Calculated properties

formula & case & method & remark & result \\
\hline
gaseous ZrCpF & name: (cyclopentadienyl)fluorozirconium & ωB97X-D3(BJ) & - & Zr Hirshfeld charge 0.48 e; total Hirshfeld charge of the cyclopentadienyl group -0.15 e; F Hirshfeld charge -0.33 e; Hirshfeld spin on Zr 1.72; Hirshfeld spin population ρ_s(Cp) 0.26; Hirshfeld spin on F 0.02 \\
4H-silicon carbide & oxygen–oxygen defect pair (O_C–O_i), 4H polytype, charge +1, spin 1/2, on the hexagonal site of C, about Cs symmetry, nucleus: O with 3 Si at 1.75 to 1.80 Å, part of the defect, 2.75 Å from the atom with the most spin & r2SCAN on HSE06 geometries & this charge is never the stable one & eQV_zz/h at the ¹⁷O nucleus 6.91 MHz; N↑ − N↓ in the atom's Voronoi cell 0.086 electrons \\
gas-phase reaction AlF(OH)2 → AlF(OH) + OH & - & ωB97M(2)//PBE0-D3(BJ) & not checked against measurements & bond dissociation enthalpy at 298 K 531.7 kJ mol⁻¹ \\
Si(100)-(2×1) surface with one OH and one H per dimer (all OH on one side of the dimer row) after substitution of F for OH at 0.8 sites/nm² & recoil ejection of F from the surface, single trajectory, F bonded to 1 surface Si atom and 0.59 Å lower than the highest atom, given 6.737 eV of kinetic energy along the outward normal, 1.18 nm² supercell, T = 0 K & r2SCAN molecular dynamics & - & max. F restoring force 3.76 eV/Å; upward displacement of the F atom at maximum force 0.45 angstrom; outgoing angle θ_out measured from the normal as the F gets clear of the surface 16 deg; lateral kinetic energy of the F atom as it clears the surface 0.08 eV; instantaneous kinetic energy of the substrate atoms as the F breaks clear 0.28 eV; maximum atomic displacement in the slab as the F atom clears the surface 0.39 angstrom \\
regular C-C bond near the SiO2/4H-SiC interface (polar faces, model 4) & 1.1 Å into the 4H-SiC from interface 1, the Si face, (0001), of 4H-SiC against SiO2, total charge 0, reaction: C-C + H2 → C-H + H-C & r2SCAN + harmonic transition-state theory & one path at one site in one model; only H's modes are counted; no tunnelling; not checked against measurements & k_H/k_D for the forward reaction at 125 °C 1.6; k_H/k_D for the forward reaction at 400 °C 1.7; KIE (k_H/k_D) of the reverse reaction at 125 °C 6.4; KIE (k_H/k_D) of the reverse reaction at 400 °C 2.9 \\
an isolated pair of neutral Ne and I atoms & lowest electronic state found, relative to the separate atoms & scalar-relativistic LDA & not checked against measurements & interatomic potential at 0.5 Å 1023.6 eV; interatomic potential at 0.6 Å 589.7 eV; interatomic potential at 0.7 Å 364.1 eV; interatomic potential at 0.8 Å 229.9 eV; interatomic potential at 0.9 Å 143.1 eV; interatomic potential at 1 Å 88.92 eV \\
aqueous cleavage of the Zn-O bond of Zn(OH)(H2O)2-OZn(OH)(H2O)2 (a cluster model of an oxide of In, Ga, Zn or Sn, such as IGZO or ITO) by acid hydrolysis with H3O⁺ & reactants plus 3 explicit H2O, etchant conc. 1 M, hydrolysis route & ωB97M-V/SMD//B3LYP-D4 & this method missed its lab check; includes the metal's uptake of water; the metal may hold too few waters; forms with a further bridge, which can be much lower, were left out & Gibbs energy of activation Δ‡G from separated reactants (zinc–oxygen bond cleavage, T = 25 °C) -18.5 kJ mol⁻¹; Gibbs free energy of the product complex relative to the separated reactants at 25 °C -39.1 kJ mol⁻¹ \\
free-standing 2H-WS2 monolayer with Bi at the S site & - & r2SCAN+rVV10 + spin-orbit coupling & such values missed their lab check & donor level (0/+1) above E_v -0.19 eV; donor level (0/+1) below E_c 1.91 eV; (+1/0) charge transition level relative to the vacuum level -5.92 eV; acceptor level (-1/0) above E_v 0.79 eV; acceptor level (-1/0) below E_c 0.92 eV; (0/-1) charge transition level relative to the vacuum level -4.93 eV \\